Formula  Space group  System  Theory  Total spin moment m_s of the cell [μ_B]  Largest on-site spin moment [μ_B]
Rb₅H₃Cl₂  C2/m  V_Rb⁰ defect (12-fold site), 30-atom simulation cell  DFT-PBEsol  1  0.164